Au3Cu2 (space group Immm, No. 71) by DFT-HSE06 (remark: doubtful: it includes the strain energy of another functional's geometry) => formation energy -0.06 eV/atom
As6Ga5In2P (space group Cm, No. 8), As-site Ge (site 1 of 6), sublattice concentration 1/18 by DFT-PBEsol (remark: doubtful) => substitution energy 1.00 eV
As4CrRh3 (space group Pm, No. 6) by DFT-PBEsol => net magnetic moment 0.16 μB/atom
Au2Cu3InSn6 (space group Cm, No. 8), neutral Sn-site vacancy (next to 4 Au and 2 Cu), 36-atom cell, chemical potentials of the pure elements by BEEF-vdW (remark: doubtful: it includes the strain energy of another functional's geometry) => formation energy 0.67 eV
Br5Cs2HfI (space group I4mm, No. 107) by DFT-r2SCAN => calculated band gap 3.13 eV
Ag5Cu3 (space group R-3m, No. 166) by EAM (force field) => shear modulus (Hill average) 37.84 GPa, Young's modulus (Hill average) 102.5 GPa, elastic constant C11 181.4 GPa, elastic constant C12 91.15 GPa, elastic constant C13 80.67 GPa, elastic constant C33 193.4 GPa
ordered Fr2KI1.5Cl1.5 (space group P-3m1, No. 164) by SG4 => elastic Debye temperature 98.80 K
MgZn2O3 (space group Cc), (010) surface, 4.8 Å film by BEEF-vdW => electron affinity 3.82 eV
Ta2WGe3Si3 (space group C2) by DFT-HSE06 => density of states within about 0.4 eV of the Fermi level 0.217 states/eV per atom
Fe3InPt4 (space group Pmmm, No. 47) by DFT-r2SCAN => density of states within about 0.4 eV of the Fermi level 0.568 states/eV per atom, spin polarisation near the Fermi level -55.03 %, largest spin moment on one atom 3.334 μB
AuGa6Y (space group P4/mmm, No. 123), neutral Au-site vacancy, 32-atom cell, chemical potentials of the pure elements by AM05 (remark: doubtful: it includes the strain energy of another functional's geometry) => formation energy 0.74 eV
rhombohedral BaO3Ti, Ti-site Rh, sublattice concentration 1/7 by DFT-PBEsol => net spin moment of the cell 1 μB, largest spin moment on one atom 0.472 μB
Co2Ni9Pt (space group P-3m1, No. 164) by DFT-r2SCAN => density 10.50 g/cm³, mean distance to the nearest neighbour 2.467 Å, lattice constant a 5.008 Å, lattice constant c 6.124 Å, mean distance from Pt to its 12 nearest neighbours 2.525 Å, mean distance from Co to its 12 nearest neighbours 2.492 Å
Cu4Sn2Sr (space group I4/mcm, No. 140), Sr-site Eu, sublattice concentration 1/4 by DFT-HSE06 => density of states within about 0.4 eV of the Fermi level 0.239 states/eV per atom, spin polarisation near the Fermi level -0.36 %, net spin moment of the cell 7.002 μB, largest spin moment on one atom 6.986 μB
Ga2Mo2Ti (space group P4/mbm, No. 127), (1 0 0) face, 10.0-Å-thick slab by r2SCAN+SOC (remark: doubtful: it includes the strain energy of another functional's geometry) => surface energy 2.76 J/m2
AuSrZn3 (space group I4mm, No. 107), neutral interstitial B, supercell size: 25 atoms by DFT-r2SCAN => largest shift of a host atom 0.652 Å